First-principles data

r²SCAN predicts that W on Si's site at the Si core of the Lomer edge dislocation in cubic silicon carbide (space group F-43m) (Burgers vector 1/2⟨110⟩, line along ⟨110⟩, glide plane (001), core structure: 5/7 ring, one defect per 12.3 Å of line) (remark: not checked against measurements; the crystal between the cell's cores is strongly sheared) has a core-site defect level (+2/+1) above bulk Ev of 0.82 eV, a core-site defect level (+1/0) above bulk Ev of 1.28 eV, an ε(+2/+1) − E_VBM in the bulk of 0.81 eV and an ε(+1/0) − E_VBM in the bulk of 1.39 eV.